## the gas-phase ligand exchange TaF5 + SiH(CH3)3 → TaHF4 + SiF(CH3)3
PW6B95-D3(BJ)//ωB97X-D3(BJ) results
remark: not checked against measurements
reaction enthalpy ΔH_r (298 K): 16.4 kJ/mol

## gas-phase formation of CuH and SiH₃SiH₂Cl from CuCl and Si₂H₆ via ligand exchange
ωB97M-V//ωB97X-D3(BJ) results
remark: not checked against measurements
reaction enthalpy ΔH_r (298 K): 34.5 kJ/mol
Δ_rG(100 °C, 1 bar): 32.3 kJ/mol
Δ_rG(200 °C, 1 bar): 31.8 kJ/mol
Δ_rG(300 °C, 1 bar): 31.3 kJ/mol
Δ_rG(400 °C, 1 bar): 30.8 kJ/mol

## the gas-phase reaction CH3CHNCH3 → CH3CHNCH2 + H
ωB97M(2)//PBE0-D3(BJ) results
remark: not checked against measurements
heat of reaction, ΔH, at 298 K: 375.5 kJ/mol

## homogeneous gas-phase protolytic reaction between SiF₄ and HI producing SiF₃I and HF
r²SCAN-D4//ωB97X-D3(BJ) results
reaction enthalpy ΔH_r (298 K): 83.6 kJ/mol